At the RPBE level, a single Sb adatom at an A step (with a square microfacet) of Re(0001) (remark: not checked against measurements) shows a ΔE_ads at the bottom of the step, from the free atom (negative for exothermic adsorption) of -4.659 eV.
At the r2SCAN+rVV10 level, one Bi adatom at the triangular-microfaceted B step of the Al(111) surface (remark: this method missed its lab check on metal adatoms) shows a ΔE_ads at the bottom of the step, from the free atom (negative for exothermic adsorption) of -3.186 eV.
At the RPBE level, one Cr adatom at the triangular-microfaceted B step of the Ag(111) surface (remark: the same calculation in r2SCAN+rVV10 missed its lab check on metal adatoms) shows a ΔE_ads at the bottom of the step, from the free atom (negative for exothermic adsorption) of -1.975 eV.
According to r2SCAN+rVV10, one Sn adatom at the triangular-microfaceted B step of the Ir(111) surface (remark: this method missed its lab check on metal adatoms; the program warned about an electronic state) has a ΔE_ads at the bottom of the step, from the free atom (negative for exothermic adsorption) of -5.786 eV.
At the RPBE level, a single Sb adatom at a densely packed step edge of Pt(100) (remark: not checked against measurements) shows a ΔE_ads at the bottom of the step, from the free atom (negative for exothermic adsorption) of -4.709 eV.
At the RPBE level, a single Ti adatom at a close-packed step of fcc Co(100) (remark: the same calculation in r2SCAN+rVV10 missed its lab check on metal adatoms) shows a ΔE_ads at the bottom of the step, from the free atom (negative for exothermic adsorption) of -5.314 eV.
At the RPBE level, a lone Cr adatom at a square-microfaceted A step on Pd(111) (remark: the same calculation in r2SCAN+rVV10 missed its lab check on metal adatoms; the slab's magnetism may be an artefact) shows a ΔE_ads at the bottom of the step, from the free atom (negative for exothermic adsorption) of -3.398 eV.
At the PBEsol level, a single Bi adatom at a close-packed step of W(110) (remark: the same calculation in r2SCAN+rVV10 missed its lab check on metal adatoms) shows a ΔE_ads at the bottom of the step, from the free atom (negative for exothermic adsorption) of -5.124 eV.